Computed values

With RPBE-D3//r2SCAN+rVV10, we obtain for YCp3 adsorbed on hydroxylated α-Al2O3(0001), with 15.3 bridging OH per nm² (intact molecule, surface coverage 0.73 nm^-2) (remark: not checked against measurements) an adsorption energy, negative when adsorption is favourable of -0.99 eV. Calculations on the reaction O-[C3H9Si]* + Hf(MeCp)2Me2 → O-Hf(MeCp)2Me* + [C3H9Si]Me (Hf(MeCp)2Me2 = dimethylbis(methylcyclopentadienyl)hafnium) at a full inhibitor layer of (dimethylamino)trimethylsilane (bound by SiMe3(NMe2) + H* → SiC3H9* + C2H7N; 2.8 per nm²), less one molecule per cell, on amorphous SiO2 with 4.1 OH per nm² (1.45 nm² cell, gas at 10 Pa) with transition-state theory on rev-vdW-DF2//r2SCAN+rVV10 (remark: not checked against measurements; a higher saddle may lie on the way; from a constrained structure, not a true saddle; one patch of a glass that a learned potential made; the slab has a lower form; with estimated vibrations) yield a log10[k(250 °C)/s⁻¹] for the adsorbed precursor state reacting of -21.3. With r2SCAN+rVV10//rev-vdW-DF2, we obtain for the surface reaction SiHCl* → SiCl* + H* on the Ni-terminated δ-Ni2Si(100) surface (axes b < a < c) (remark: the same calculation in rev-vdW-DF2 missed its lab check; the top lies below the separated reactants or products) an activation barrier relative to the adsorbed reactant of 0.29 eV. Calculations on AlMe2Cl on clean Cu(100) (intact molecule, surface coverage 0.99 nm^-2) with r2SCAN+rVV10 yield a d_min(Al_ads-Cu_surf) of 2.57 Å, a d_min(C_ads-Cu_surf) of 2.37 Å, a d_min(Cl_ads-Cu_surf) of 2.36 Å, a largest Al-Cl bond length change upon adsorption of 0.175 Å and a largest Al-C bond length change upon adsorption of 0.082 Å.